Simulation summary

- Au4GeO4 (space group No. 86): r2SCAN meta-GGA hole mass (harmonic mean over directions) 1.327 m_e, shear modulus (Hill average) 11.28 GPa, Young's modulus (Hill average) 32.40 GPa, elastic constant C11 93.42 GPa, elastic constant C12 72.10 GPa, elastic constant C13 84.09 GPa
- NaAgC2 (space group P4/mmm): DFT (PBEsol) hole mass (harmonic mean over directions) 0.854 m_e, shear modulus (Hill average) 21.09 GPa, Young's modulus (Hill average) 54.44 GPa, elastic constant C11 41.92 GPa, elastic constant C12 15.04 GPa
- Rh2Au2Ge2Se7S (space group No. 8): r2SCAN meta-GGA (remark: doubtful: the gap is so narrow that the bands may be inverted) hole mass (harmonic mean over directions) 0.623 m_e
- Ga5InSe5S (space group No. 8): r2SCAN+D3(BJ) hole mass (harmonic mean over directions) 0.323 m_e
- LaYSc2Cu4O8 (space group C2/m): r2SCAN meta-GGA (remark: doubtful) hole mass (harmonic mean over directions) 3.305 m_e
- Hg2ZnCd3O6 (space group No. 12): TM (remark: doubtful) hole mass (harmonic mean over directions) 1.096 m_e
- WLiNa2O3F3 (space group No. 146): r2SCAN meta-GGA (remark: doubtful) hole mass (harmonic mean over directions) 5.401 m_e
- Sn2CaBr6 (space group No. 12): DFT-LDA (remark: doubtful) hole mass (harmonic mean over directions) 0.858 m_e